formula & space group & theory & modulus of elasticity in shear [GPa] & elastic modulus [GPa] & measured \\
\hline
orthorhombic Cs2CoO3 & Cmcm, orthorhombic & r2SCAN & 14 & 36 & - \\
monoclinic Al2SiO5 & C2/c, monoclinic & r2SCAN & 111 & 278 & Al2SiO5 (sillimanite, Pnma): shear modulus = 92.9 GPa, Young's modulus = 235.9 GPa \\
Re2BeSi3 & Amm2 & r2SCAN & 213 & 499 & - \\
Nd2Cu2O5 & Pbam & r2SCAN & 62 & 163 & - \\
perovskite strontium ferrate(IV) & - & r2SCAN & 105 & 257 & - \\
cubic LiPd4Be3 & Im-3m, cubic & r2SCAN & 86.4 & 221 & - \\
monoclinic KInSe2 & C2/c, monoclinic & r2SCAN+rVV10 & 8 & 23 & - \\
NiV2Cl6 & C2/m & r2SCAN+U & 11 & 27 & - \\
trigonal Rh2GaB & P-3m1, trigonal & r2SCAN & 24.1 & 69.3 & - \\
TiNbO4 & C2/m & r2SCAN+U & 105 & 275 & - \\
rhombohedral CsSbO3 & R-3, rhombohedral & r2SCAN & 19 & 46 & - \\
ZnMo2O4 & Fd-3m & r2SCAN+U & 42 & 116 & - \\